Simulation summary

[GFN1-xTB (tight binding)] Ag2ZnBr4 (P-42m): K0 = 14 GPa
[PBEsol] Fe4Ni4Pt5 (#87): K0 = 226 GPa
[MACE-MPA-0+D3(BJ) (machine-learned potential)] BiBr6HgRb (#149): K0 = 14 GPa
[PBEsol] Ag2BiNa4Sb (#38): K0 = 26 GPa
[PBEsol] LiNaTe (#189): K0 = 26 GPa
[r2SCAN] Ag2Au2Sn (#8): K0 = 93 GPa
[PBEsol] AlGa4InSb6 (#8): K0 = 51 GPa
[PBEsol] Cr5Re (#2): K0 = 300 GPa
[HISS] Mg3V2O8 (R-3m): K0 = 130 GPa
[PET-MAD-S 1.6 (machine-learned potential)] AlNTi (#119): K0 = 161 GPa
[PET-OMat-S (machine-learned potential)] Mn4Al3GaGe4 (I4mm): K0 = 117 GPa
[HSE06] La2O5Pb (#55): K0 = 146 GPa